First-principles data

crystal & symmetry & system & theory & remark & defect formation energy [eV] & measured \\
\hline
InBiBr6 & - & neutral vacant bismuth site in a sheet, +2.4% equibiaxial in-plane strain on a 32-atom cell, with the pure elements as reservoirs & DFT (PBEsol) & - & 5.53 & - \\
Bi4Sb2Te9 & - & neutral bismuth-on-antimony antisite in a sheet, 30-atom supercell, elemental reference states & DFT-LDA & doubtful: it includes the strain energy of another functional's geometry & -0.23 & - \\
Mo2Se3Te & P3m1 & neutral Se-on-Te antisite, under -1.5% of biaxial strain in the (0001) plane, 24-atom cell, from the pure elements & vdW-DF-cx & doubtful: it includes the strain energy of another functional's geometry & -1.05 & - \\
ordered Sn0.5Ge0.25Si0.25O2 & Cmm2 & neutral lithium at an interstitial site, 24-atom supercell, elemental reference states & DFT-LDA & doubtful: it includes the strain energy of another functional's geometry & -1.02 & - \\
Pd3Pb2S2 & R-3m & neutral Pb vacancy (8-fold site), 28-atom cell, from the pure elements & MACE-MPA-0 (machine-learned potential) & - & 1.28 & - \\
ordered Sc0.25In0.25Al0.5N & P3m1 & neutral vacant aluminum site (site 2 of 2), 32-atom supercell, elemental reference states & DFT (PBE) & - & 8.25 & - \\
ordered Mg0.75Hg0.25O & Cmmm & neutral vacant mercury site, 32-atom supercell, elemental reference states & DFT (r2SCAN) & doubtful: it includes the strain energy of another functional's geometry & 1.58 & - \\
C15 Bi2Cs & - & neutral vacant cesium site, in the cesium-rich limit, using a cell of 24 atoms & WC & doubtful: it includes the strain energy of another functional's geometry & 2.57 & - \\
ordered Ge0.25Si0.75O2 & Cmmm & neutral vacant silicon site (site 1 of 2), 24-atom supercell, elemental reference states & SevenNet-l3i5 (machine-learned potential) & - & 14.35 & - \\
ordered Ge0.75Si0.25 & Imm2 & neutral vacant germanium site (next to 4 Ge), in the germanium-rich limit, using a cell of 32 atoms & PET-MAD-S 1.6 (machine-learned potential) & - & 2.67 & - \\
ordered Cd0.5Hg0.5S0.5Te0.5 & P3m1 & neutral tellurium-on-sulfur antisite, 36-atom supercell, elemental reference states & PBE+D3(BJ) & doubtful: it includes the strain energy of another functional's geometry & 0.04 & - \\
HgCs2GeCl6 & Amm2 & neutral vacant chlorine site (next to 1 Ge and 1 Hg), 30-atom supercell, elemental reference states & SevenNet-l3i5 (machine-learned potential) & - & 1.44 & - \\
Li2TaNbO6 & R3 & neutral Li vacancy (site 1 of 2), 40-atom cell, from the pure elements & AM05 & doubtful: it includes the strain energy of another functional's geometry & 5.61 & - \\
elemental tantalum & Im-3m & neutral vacancy, 32-atom supercell, elemental reference states & EAM (force field) & - & 2.80 & Ta (bcc, Im-3m): vacancy formation energy 2.8 eV \\
TaNb3C4 & Pm-3m & neutral Nb vacancy, 32-atom cell, from the pure elements & SevenNet-0 (machine-learned potential) & - & 3.53 & - \\
Ga3AsSb2 & Imm2 & neutral vacant arsenic site, 30-atom supercell, elemental reference states & PET-OMAD-S (machine-learned potential) & - & 2.70 & - \\
AlIn2Sb3 & P3m1 & neutral vacant aluminum site, 24-atom supercell, elemental reference states & DFT (PBE) & doubtful: it includes the strain energy of another functional's geometry & 1.57 & - \\
PbGe3 & P-4m2 & neutral vacant germanium site (next to 2 Ge and 2 Pb), in the germanium-rich limit, using a cell of 32 atoms & DFT-LDA & - & 1.25 & - \\
8H-zinc monosulfide & - & neutral vacant zinc site (site 3 of 4), in the zinc-rich limit, using a cell of 48 atoms & MACE-MPA-0 (machine-learned potential) & - & 3.89 & - \\
AgTi & P4/nmm & neutral titanium self-interstitial, in the silver-rich limit, using a cell of 32 atoms & DFT-LDA & - & 3.87 & - \\
ordered CdTe0.5S0.5 & P-4m2 & neutral sulfur self-interstitial, 32-atom supercell, elemental reference states & PET-OMAD-S+D3(BJ) (machine-learned potential) & - & 0.56 & - \\
lead molybdenum oxide & C2/c & neutral vacant molybdenum site, 24-atom supercell, elemental reference states & DFT (PBEsol) & doubtful & 13.22 & - \\
ordered W0.5Mo0.5Te2 & P21/m & neutral vacant tungsten site, 24-atom supercell, elemental reference states & DFT (r2SCAN) & doubtful: it includes the strain energy of another functional's geometry & 1.68 & - \\
VHf2AlO8 & I-4 & neutral vacant hafnium site (site 1 of 2), 24-atom supercell, elemental reference states & DFT (PBE) & - & 15.62 & - \\
Ti3Sr2BaO9 & P-3m1 & neutral vacant strontium site, 30-atom supercell, elemental reference states & DFT (PBEsol) & - & 8.96 & - \\
MgZn4O5 & R3m & neutral O vacancy (site 2 of 5), 30-atom cell, from the pure elements & MACE-MPA-0+D3(BJ) (machine-learned potential) & - & 4.93 & - \\
ordered ZrS0.5Se1.5 & Cm & neutral vacant zirconium site (next to 2 S and 4 Se), 36-atom supercell, elemental reference states & DFT-LDA & doubtful: it includes the strain energy of another functional's geometry & 7.37 & - \\
Al2Nb3HfC2 & P3m1 & neutral niobium-on-hafnium antisite, 32-atom supercell, elemental reference states & DFT (PBE) & - & 0.31 & - \\
SnGe7Si4 & P3m1 & neutral vacant silicon site (site 4 of 4), 36-atom supercell, elemental reference states & DFT-LDA & doubtful: it includes the strain energy of another functional's geometry & 2.87 & - \\
tungsten hemiboride & I4/mcm & neutral nitrogen at an interstitial site, B-rich chemical potentials, 24 atoms per supercell, biaxial ε_∥ = -2% in (001) & DFT (PBE) & - & 2.74 & - \\
ordered MgGe0.5Si0.5N2 & P21 & neutral vacant magnesium site (site 1 of 2), 32-atom supercell, elemental reference states & DFT-LDA & - & 6.87 & - \\
In3GaSe3S & P3m1 & neutral Se-on-S antisite, 32-atom cell, from the pure elements & r2SCAN+D4 & doubtful: it includes the strain energy of another functional's geometry & 0.20 & - \\